{"formula": "Ga2Cl6 adsorbed on α-cristobalite SiO2(101) with 4.9 single silanols per nm²", "case": "coverage 0.61 per nm², intact", "xc": "ωB97M-V//r2SCAN+rVV10", "remark": "the same calculation in r2SCAN+rVV10 missed its lab check; partly dissociated, with a bond stretched by over 18%", "adsorption energy E_ads (negative = exothermic) [eV]": -1.19}